Computed values

| Crystal | Symmetry | Case | Functional | Lowest zone-center optical phonon frequency (negative if imaginary) [1/cm] |
|---|---|---|---|---|
| Ga4TeSeS2 | Cm | +2% biaxial strain in the (100) plane | PET-OMAD-S+D3(BJ) (machine-learned potential) | 54.83 |
| RuRh$_{2}$Ag | P3m1 | on the lattice of RuCo2Ag | GGA-PBEsol | 93.38 |